First-principles data

a-SiO2 with 4.1 OH/nm², etch step (*O)2SiF2 + H2O(g) → (*O)SiF2(OH) + *OH (H2O breaking the Si-O back bond), at a site where one Si atom starts bonded to F at 1.58, F at 1.58, O at 1.59, O at 1.61 Å, 1.45 nm² cell / transition-state theory on ωB97M-V//r2SCAN+rVV10 (remark: r2SCAN+rVV10 missed its lab check on barriers; one patch of a glass that a learned potential made; one site of one small amorphous model; the reference surface relaxed to a lower form; the surface is metastable, as it has a lower form) / log10(rate/s⁻¹) per free site, from the gas at 1 Torr and 25 °C -10.2 / log10(rate/s⁻¹) per free site, from the gas at 1 Torr and 250 °C -5.0 / log10(rate/s⁻¹) per free site, from the gas at 1 Torr and 600 °C -2.2 / log10 of the surface reaction rate constant in s⁻¹ at 25 °C, from the adsorbed state -4.7 / log10 of the surface reaction rate constant in s⁻¹ at 250 °C, from the adsorbed state 2.8 / log10 of the surface reaction rate constant in s⁻¹ at 600 °C, from the adsorbed state 6.7
F/Si(100)-(2×1) with F-Si-Si-F dimers, etch step (*Si)2(*SiF)Si• + CH2F2(g) → (*Si)2(*SiF)SiF + CH2F(g) (the dangling bond taking F from CH2F2), 1.18 nm² cell / transition-state theory on RPBE//r2SCAN+rVV10 (remark: r2SCAN+rVV10 missed its lab check on barriers; semilocal DFT tends to lower or remove radicals' barriers) / log10(r/s⁻¹) for barrier crossing per vacant site from the gas at 1 Torr and 25 °C -12.7 / log10(r/s⁻¹) for barrier crossing per vacant site from the gas at 1 Torr and 250 °C -6.1 / log10(r/s⁻¹) for barrier crossing per vacant site from the gas at 1 Torr and 600 °C -2.3
H-passivated Si(001)-(2×1), reaction SiH4(g) + H* → SiH3* + H2(g) (exchange with a surface group; the two bonds swap partners) at a surface Ge atom next to Si, 2.36 nm² cell / transition-state theory on r2SCAN+rVV10 (remark: not checked against measurements) / log10(rate/s⁻¹) per free site from the gas at 1 Torr, 400 °C -12.8 / log10(rate/s⁻¹) per free site from the gas at 1 Torr, 600 °C -8.9 / log10(rate/s⁻¹) per free site from the gas at 1 Torr, 800 °C -6.5 / log10(rate/s⁻¹) per free site from the gas at 1 Torr, 1000 °C -4.8